Within HSE06-D3(BJ)//r2SCAN+rVV10, the reaction O-H* + O-Mg(OH)* → (O)2Mg* + H2O (condensation; following O-H* + MgCp2 → O-Mg(C5H5)* + CpH and then O-Mg(C5H5)* + H2O → O-Mg(OH)* + CpH; the grafted Mg is bonded to one O and two OH of the surface) on hydroxylated MgO(111), with 13.1 bridging OH per nm² (0.91 nm² surface cell) is found to have a calculated band gap of the thin slab before the reaction step (surface states included) of 3.86 eV, a highest occupied level of the slab relative to the vacuum level before the reaction of -5.79 eV and a vacuum-aligned lowest empty level of the slab before the surface reaction of -1.92 eV.
Within r2SCAN+rVV10, the etch step (*CH2)SiF(CH3)2 + HCl(g) → *CH3 + SiClF(CH3)2(g) (HCl breaking the last Si-C back bond) on α-cristobalite SiO2(101) slab terminated by 4.9 single Si–OH groups per nm² of surface (1.63 nm² supercell) is found to have a calculated initial thin-slab band gap including surface states of 6.52 eV, a calculated thin-slab energy gap at the reaction saddle point, taking surface states into account of 5.74 eV and a calculated E_g (thin slab with surface states, after the step, any gaseous product desorbed) of 6.63 eV.
The etch step (*Ge)SiCl3 + H(g) → *Ge• + SiHCl3(g) (H• breaking the last Si-Ge back bond, from the Si side; once the site has reacted with 2 Cl2) on Si0.5Ge0.5(100)-(2×1), with one Cl on each dimer atom (at a site with one Si that starts bonded to Cl at 2.07, Cl at 2.07, Cl at 2.08, Cl at 2.69 and Ge at 2.55 Å, whose 2.55 Å bond breaks, 1.22 nm² cell) was studied in r2SCAN+rVV10 (remark: includes the strain of a crowded layer; its k-points omit Γ, so the gap may be too wide; one random arrangement of the alloy), where its calculated initial thin-slab band gap including surface states equals 1.55 eV.
Within r2SCAN+rVV10, the reaction N-H* + ZrCp(NMe2)3 → N-Zr(C5H5)(NMe2)2* + HNMe2 (first ligand exchange) on Si(100)-(2×1), with one NH2 and one H on each dimer, and every NH2 on the same side of the row (1.18 nm² cell) (remark: its k-points omit Γ, so the gap may be too wide) is found to have a calculated band gap of the thin slab before the reaction step (surface states included) of 1.52 eV, a calculated E_LUMO − E_HOMO of the thin slab in the TS configuration (surface states counted) of 1.54 eV and a calculated thin-slab E_g including surface states after reaction and desorption of any gaseous byproduct of 1.52 eV.
Within HSE06-D3(BJ)//r2SCAN+rVV10, the reaction N-H* + W(NtBu)2(NMe2)2 → N-W(NtBu)(NHtBu)(NMe2)2* (addition across a double bond) on (0001)-oriented beta-Si3N4 with surface concentrations of 6.0 NH2/nm2 and 6.0 NH/nm2 (1.50 nm² surface cell) is found to have a calculated band gap of the thin slab before the reaction step (surface states included) of 4.14 eV, a highest occupied level of the slab relative to the vacuum level before the reaction of -4.86 eV, a vacuum-aligned lowest empty level of the slab before the surface reaction of -0.73 eV, a calculated E_LUMO − E_HOMO of the thin slab in the TS configuration (surface states counted) of 3.44 eV and a calculated band gap of the thin slab with adsorbed products (surface states included) of 3.26 eV.
The reaction N-H* + N-Al(NH2)2* → (N)2Al(NH2)* + NH3 (condensation; following N-H* + AlMe3 → N-AlMe2* + CH4 and then N-AlMe2* + NH3 → N-AlMe(NH2)* + CH4 and then N-AlMe(NH2)* + NH3 → N-Al(NH2)2* + CH4; the grafted Al is bonded to one N and one NH2 of the surface) on (NH2 + H)/AlN(10-10) at a coverage of one NH2 on each surface Al and one H on each surface N (0.93 nm² surface cell) was studied in r2SCAN+rVV10, where its calculated band gap of the thin slab before the reaction step (surface states included) equals 4.07 eV and its calculated E_LUMO − E_HOMO of the thin slab in the TS configuration (surface states counted) equals 3.95 eV.
The etch step (*N)(*O)2SiF + H2O(g) → (*N)(*O)SiF(OH) + *OH (H2O breaking the Si-O back bond) on non-crystalline Si2N2O with functional groups at areal densities of 1.7 nm⁻² (NH2), 3.4 nm⁻² (OH) and 3.4 nm⁻² (NH) (Si site, starting neighbours F 1.59 Å, O 1.62 Å, O 1.62 Å, N 1.70 Å, the 1.62 Å bond breaks, 1.18 nm² surface cell) was studied in r2SCAN+rVV10 (remark: its edge-sharing tetrahedra may be unusually reactive; one patch of a glass that a learned potential made; one site of one small amorphous model; the surface is metastable, as it has a lower form), where its calculated thin-slab band gap including surface states with the products adsorbed equals 4.53 eV.
The etch step (*Si)3CH + HF(g) + HF(g) → (*Si)3CF + HF(g) + H2(g) (HF replacing H, with a second HF as the proton's relay) on SiC (4H polytype, (000-1) surface, each top C singly H-terminated) (0.98 nm² supercell) was studied in HSE06-D3(BJ)//r2SCAN+rVV10 (remark: on the hexagonally stacked one of this polytype's two terraces), where its calculated initial thin-slab band gap including surface states equals 3.52 eV, its highest occupied level of the slab relative to the vacuum level before reaction equals -4.45 eV, its LUMO level of the slab before the etch step (E_vac = 0) equals -0.93 eV, its calculated E_g (thin slab with surface states, after the step, any gaseous product desorbed) equals 3.46 eV, its vacuum-aligned highest occupied level of the product slab, free of gaseous products equals -4.90 eV and its E_LUMO of the reacted slab (E_vac = 0, any gas product removed) equals -1.44 eV.
The etch step SOCl2(g) → Cl (on 1 Sn) + SOCl (on 1 O and 1 Sn) (SOCl2 breaking its S-Cl bond) on clean rutile SnO2(110) surface (1.29 nm² supercell) was studied in HSE06-D3(BJ)//r2SCAN+rVV10 (remark: sensitive to the slab's thickness), where its calculated initial thin-slab band gap including surface states equals 2.37 eV, its highest occupied level of the slab relative to the vacuum level before reaction equals -8.66 eV, its LUMO level of the slab before the etch step (E_vac = 0) equals -6.29 eV and its calculated thin-slab band gap including surface states with the products adsorbed equals 2.17 eV.
The etch step (*Ge)Ge(OH)3 + HF(g) → *GeH + GeF(OH)3(g) (HF breaking the last Ge-Ge back bond; once the site has reacted with 2 H2O) on Ge(111), with one H on each top Ge atom (1.25 nm² cell) was studied in HSE06-D3(BJ)//r2SCAN+rVV10 (remark: its k-points omit Γ, so the gap may be too wide; may include the relief of strain in an etched pit), where its calculated E_g (thin slab with surface states, after the step, any gaseous product desorbed) equals 1.90 eV, its vacuum-aligned highest occupied level of the product slab, free of gaseous products equals -4.89 eV and its E_LUMO of the reacted slab (E_vac = 0, any gas product removed) equals -3.00 eV.
The reaction N-H* + WF6 → N-WF5* + HF (first ligand exchange) on (NH2 + H)/GaN(10-10) at a coverage of one NH2 on each surface Ga and one H on each surface N (0.99 nm² surface cell) was studied in HSE06-D3(BJ)//r2SCAN+rVV10, where its calculated band gap of the thin slab before the reaction step (surface states included) equals 3.57 eV, its highest occupied level of the slab relative to the vacuum level before the reaction equals -5.72 eV and its vacuum-aligned lowest empty level of the slab before the surface reaction equals -2.15 eV.
Within HSE06-D3(BJ)//r2SCAN+rVV10, the reaction O-H* + AlEt3 → O-AlEt2* + C2H6 (first ligand exchange) on hydroxylated monoclinic ZrO2(-111), with 4.5 bridging OH per nm² (1.33 nm² surface cell) is found to have a calculated band gap of the thin slab before the reaction step (surface states included) of 5.54 eV, a highest occupied level of the slab relative to the vacuum level before the reaction of -7.23 eV, a vacuum-aligned lowest empty level of the slab before the surface reaction of -1.68 eV, a calculated E_LUMO − E_HOMO of the thin slab in the TS configuration (surface states counted) of 3.69 eV, a calculated thin-slab E_g including surface states after reaction and desorption of any gaseous byproduct of 4.66 eV and a vacuum-aligned highest occupied eigenvalue of the slab in the final state without any gas-phase product of -6.64 eV.
Within HSE06-D3(BJ)//r2SCAN+rVV10, the etch step *AlBr + *O + HBr(g) → *AlBr-Br + *O-H (HBr splitting its H-Br bond; once the site has reacted with 1 HBr) on α-Al2O3 (0001) surface without adsorbates (1.37 nm² supercell) is found to have a calculated initial thin-slab band gap including surface states of 5.66 eV, a highest occupied level of the slab relative to the vacuum level before reaction of -7.54 eV and a LUMO level of the slab before the etch step (E_vac = 0) of -1.89 eV.
Within HSE06-D3(BJ)//r2SCAN+rVV10, a neutral Sb atom on N's site in H-covered AlN(0001) (one top atom in four left bare, the rest capped with H, 1.00 nm² cell) (remark: includes a rearrangement of the surface; its k-points omit Γ, so the gap may be too wide) is found to have a calculated HOMO–LUMO gap of the slab, surface states included, Sb in the second layer of 2.97 eV, a HOMO energy of the slab with Sb in the second atomic layer vs. vacuum of -7.20 eV, a LUMO level of the slab with Sb one layer below the top atomic layer (vacuum level = 0) of -4.23 eV, a calculated gap of the thin slab with its surface states (with Sb in the fourth atomic layer) of 3.64 eV, a highest occupied level of the slab (with Sb in the fourth atomic layer, relative to vacuum) of -7.82 eV and a lowest unoccupied level of the slab (with Sb in the fourth atomic layer, relative to vacuum) of -4.17 eV.
A neutral In atom on Si's site in (001)-oriented silicon strained −1.5% in plane, with its 2×1 surface capped by hydrogen (2.29 nm² surface cell) was studied in r2SCAN+rVV10 (remark: its k-points omit Γ, so the gap may be too wide), where its calculated slab band gap including surface states, with In in the sixth atomic layer equals 0.15 eV and its calculated gap of the thin slab with its surface states (with In in the ninth atomic layer) equals 0.11 eV.
Within HSE06-D3(BJ)//r2SCAN+rVV10, the etch step PF3(g) → F (on 1 Ge) + PF2 (on 1 O) (PF3 breaking its P-F bond) on clean rutile GeO2(110) surface (1.07 nm² supercell) (remark: sensitive to the slab's thickness) is found to have a calculated initial thin-slab band gap including surface states of 3.49 eV, a highest occupied level of the slab relative to the vacuum level before reaction of -9.17 eV, a LUMO level of the slab before the etch step (E_vac = 0) of -5.68 eV, a calculated thin-slab energy gap at the reaction saddle point, taking surface states into account of 3.52 eV and a calculated thin-slab band gap including surface states with the products adsorbed of 3.30 eV.
The reaction P2(g) → P2* (adsorption of a growth species) on adsorbate-free AlAs(110) (1.36 nm² surface cell) was studied in r2SCAN+rVV10 (remark: its k-points omit Γ, so the gap may be too wide), where its calculated E_g,slab before adsorption, surface states included equals 1.85 eV and its calculated E_g,slab after molecular adsorption equals 1.60 eV.
Within HSE06-D3(BJ)//r2SCAN+rVV10, the etch step (*C)3CH + NF2(g) → (*C)3C• + NHF2(g) (NF2• taking H) on diamond(111), with one H on each top C atom (0.88 nm² cell) (remark: its k-points omit Γ, so the gap may be too wide) is found to have a calculated initial thin-slab band gap including surface states of 3.75 eV, a highest occupied level of the slab relative to the vacuum level before reaction of -4.41 eV, a LUMO level of the slab before the etch step (E_vac = 0) of -0.66 eV, a calculated thin-slab energy gap at the reaction saddle point, taking surface states into account of 1.85 eV, a calculated E_g (thin slab with surface states, after the step, any gaseous product desorbed) of 3.02 eV and a vacuum-aligned highest occupied level of the product slab, free of gaseous products of -4.52 eV.
Within HSE06-D3(BJ)//r2SCAN+rVV10, the reaction O-Zr(C5H5)(NMe2)2* + H2O → O-Zr(C5H5)(NMe2)(OH)* + HNMe2 (co-reactant's ligand exchange; following O-H* + ZrCp(NMe2)3 → O-Zr(C5H5)(NMe2)2* + HNMe2; the grafted Zr is bonded to one O and one OH of the surface) on OH-terminated amorphous HfO2 (6.7 OH nm⁻²) (1.19 nm² surface cell) (remark: one patch of a glass that a learned potential made) is found to have a calculated band gap of the thin slab before the reaction step (surface states included) of 4.00 eV, a highest occupied level of the slab relative to the vacuum level before the reaction of -5.15 eV, a vacuum-aligned lowest empty level of the slab before the surface reaction of -1.15 eV, a calculated thin-slab E_g including surface states after reaction and desorption of any gaseous byproduct of 4.98 eV, a vacuum-aligned highest occupied eigenvalue of the slab in the final state without any gas-phase product of -6.15 eV and an E_LUMO − E_vac of the slab after reaction, with any gaseous byproduct removed of -1.17 eV.
The etch step ClF3(g) → ClF (on 1 As) + 2 F (each on 1 Ga) (ClF3 breaking its Cl-F bond) on (110) face of GaAs with no preadsorbed species (1.35 nm² supercell) was studied in r2SCAN+rVV10 (remark: its k-points omit Γ, so the gap may be too wide), where its calculated initial thin-slab band gap including surface states equals 1.69 eV.
The etch step (*F)(*O)2(*OH)GaF2 → the surface without it + GaF3(g) (GaF3 leaving; once the site has reacted with 3 HF) on clean β-Ga2O3(010) surface (1.37 nm² supercell) was studied in HSE06-D3(BJ)//r2SCAN+rVV10 (remark: it's only for a move to another site; the saddle may be that of another motion; the surface is metastable, as it has a lower form), where its calculated thin-slab energy gap at the reaction saddle point, taking surface states into account equals 2.97 eV.